Simulation summary

We ran SevenNet-0 (machine-learned potential) on monoclinic Ge3Si7 in Cm, no. 8 ([001]–[010] shear strain: +1.5%) and found that its strain energy is 0.521 meV per atom and its shear stress is 0.523 GPa.